Crystal  System  Functional  Result
the transition state of the gas-phase protolysis TiCl2F2 + HF → TiClF3 + HCl  singlet path  ωB97X-D3(BJ)  breaking Ti–Cl bond length 2.51 Å; MBO of the breaking Ti–Cl bond 0.60; breaking H–F bond length 1.18 Å; MBO of the breaking H–F bond 0.41; bond-forming Ti···F distance 1.98 Å; Mayer bond order (MBO) of the Ti–F bond being formed 0.51
product complex in the Ti(CH3)Cl2 + SiCl4 abstraction channel of the gas-phase Ti(CH3)Cl3 + SiCl3 reaction  2S+1 = 2  ωB97X-D3(BJ)  r(Ti–Cl) of the scissile bond 4.49 Å; Mayer bond order of the Ti–Cl bond broken in the reaction 0.00; Si-Cl bond distance (bond that forms during the reaction) 2.00 Å; Si-Cl Mayer bond order (bond formed by the reaction) 1.33
the transition state of the gas-phase ligand exchange Ti(CH3)CpCl2 + Al(CH3)3 → Ti(CH3)2CpCl + Al(CH3)2Cl  singlet path, step 1 of 2  ωB97X-D3(BJ)  r(Ti–Cl) of the scissile bond 2.35 Å; Mayer bond order of the Ti–Cl bond broken in the reaction 0.78; r(Al–C) of the scissile bond 1.99 Å; Mayer bond order of the Al–C bond broken in the reaction 0.93; Ti-C bond distance (bond that forms during the reaction) 3.01 Å; Ti-C Mayer bond order (bond formed by the reaction) 0.17
product-complex minimum on the gas-phase potential energy surface for the protolysis TiHCl3 + H2 → TiH2Cl2 + HCl  spin multiplicity 1  ωB97X-D3(BJ)  r(Ti–Cl) of the scissile bond 2.53 Å; Mayer bond order of the Ti–Cl bond broken in the reaction 0.41; internuclear distance R(H-H) of the bond that undergoes scission 3.69 Å; Mayer bond order of the H-H bond cleaved in the reaction 0.00; Ti-H bond distance (bond that forms during the reaction) 1.66 Å; Ti-H Mayer bond order (bond formed by the reaction) 0.85